{"formula": "normal spinel magnesium aluminate", "case": "substitutional In on the Al site (In(Al)), sublattice concentration 1/16", "xc": "TM", "remark": "doubtful: it includes the strain energy of another functional's geometry", "substitution energy [eV]": 4.42}